complex of a regular Si–Si bond and added Cl close to the Si(001)–SiO<sub>2</sub> interface (structural model 3), located in Si, interface 1 at a distance of 1.6 Å | HISS (remark: one site in one model; the passivant doesn't stay bonded at the defect; the defect moves or rebonds away from this site; its depth differs with its charge; not checked against measurements) | ΔE<sub>pass</sub> (molecular Cl<sub>2</sub> reference, E<sub>F</sub> at Si midgap, negative if exothermic): -0.28 eV | passivation reaction energy ΔE<sub>r</sub> (products minus reactants, HCl source, 1/2 H<sub>2</sub> by-product, E<sub>F</sub> at mid-gap of Si): 0.74 eV
O vacancy with added Cl near the HfSiO<sub>4</sub>/Si(001) interface, 0.4 Å into amorphous HfSiO<sub>4</sub> from interface 1, the upper Si(001) face against HfSiO<sub>4</sub> | HSE (remark: one site in one model; not checked against measurements) | ΔE<sub>pass</sub> (molecular Cl<sub>2</sub> reference, E<sub>F</sub> at Si midgap, negative if exothermic): -1.21 eV | passivation reaction energy ΔE<sub>r</sub> (products minus reactants, HCl source, 1/2 H<sub>2</sub> by-product, E<sub>F</sub> at mid-gap of Si): -0.23 eV